Computed values

With HSE06-D3(BJ)//r2SCAN+rVV10, we obtain for the reaction BuCCH → C6H9* + H* (by C-H scission, opening one of the surface's Si-N bonds; BuCCH = 1-hexyne) on non-crystalline Si3N4 with 4.3 surface NH2 and 4.3 surface NH per square nanometer (simulation cell cross-section 1.16 nm²) (remark: not checked against measurements; its edge-sharing tetrahedra may be unusually reactive; one patch of a glass that a learned potential made; the slab has a lower form) a reaction energy (from the separated reactants to the adsorbed products) of -0.58 eV.
Calculations on Al-Nb co-doped Pbcn HfO2 (12.5 cat.% Al, 12.5 cat.% Nb) (relaxed lattice parameters and positions (zero stress), one Hf24Al4Nb4O64 SQS, no configurational averaging) with HSE06 on r2SCAN+rVV10 geometries (remark: not checked against measurements) yield a calculated band gap (counting any defect levels) of 4.82 eV.
With DFT (PBEsol), we obtain for the band of the bend of SiH bonded to C and two Cl (2 modes per cell) at the reacting site after the step SiH2Cl2(g) → SiHCl2* + H* (at the two atoms of one dimer (bare Si and bare C)) on clean, 2×1-reconstructed (001) face of silicon (supercell cross-section 2.4 nm²) (remark: not checked against measurements; the product may have lower forms) an infrared intensity (per cell, field normal to the surface) of 34 km/mol.
Calculations on the neon–tellurium neutral-atom pair in isolation (state: lowest found, energy reference: free atoms) with scalar-relativistic PBE0 (remark: not checked against measurements) yield an interaction energy (0.2 Å apart) of 9385.8 eV, an interaction energy (0.25 Å apart) of 5780.2 eV, an interaction energy (0.3 Å apart) of 3824.3 eV, an interaction energy (0.35 Å apart) of 2667.2 eV, an interaction energy (0.4 Å apart) of 1906.5 eV and an interaction energy (0.45 Å apart) of 1377.6 eV.
With r2SCAN meta-GGA, we obtain for an O atom (bonded to 2 In, 1 Ga and 1 Zn at 2.03 to 2.22 Å) in amorphous phase of In-Ga-Zn-O with 2:1:1 cation stoichiometry (no defects, quench #1) (remark: such values missed their lab check; a learned potential made the glass) a quadrupole coupling C_Q of ¹⁷O of -2.97 MHz and a field-gradient asymmetry η of 0.24.
With PBE0-D3(BJ), we obtain for the gas-phase reaction Si(nBu)Cl3 → SiHCl3 + C4H8 (C4H8: 1-butene) a magnitude of the transition state's imaginary frequency of 305 cm-1, a C-H distance in the transition state (breaking bond) of 2.000 Å, a Si-C distance in the transition state (breaking bond) of 2.076 Å and a Si-H distance in the transition state (forming bond) of 1.524 Å.
With HSE06 hybrid DFT, we obtain for polar orthorhombic (Pca2_1) ZrO2, Y on 3.12% of cation sites, Sc on 3.12% of cation sites, compensating O vacancies on 1.56% of O sites (relaxed lattice parameters and positions (zero stress), one Zr30YScO63 SQS, no configurational averaging) (remark: not checked against measurements) a calculated band gap (counting any defect levels) of 5.02 eV.
Calculations on lanthanum incorporated on the aluminum sublattice in corundum (aluminum(III) oxide) (charge +1, spin 1/2, about C1 symmetry, nucleus: Al with 6 O at 1.84 to 1.98 Å, 1.88 Å from the atom with the most spin) with r2SCAN on HSE06 geometries (remark: the isotropic part lacks core polarization) yield an isotropic ²⁷Al hyperfine coupling a of -9.86 MHz and an axial ²⁷Al hyperfine coupling b (A∥ = a + 2b) of 0.61 MHz.